First-principles data

- BeCr2O4 (beryllium chromite) (Pnma): r2SCAN+U calculated hydrostatic deformation potential of the lowest direct gap (dE/d ln V) -2.06 eV, d ln M/d ln V 0.24, K 221 GPa
- C10H16CdN6NiO2 (C2/c): r2SCAN+rVV10 calculated hydrostatic deformation potential of the lowest direct gap (dE/d ln V) 1.14 eV, K 15.4 GPa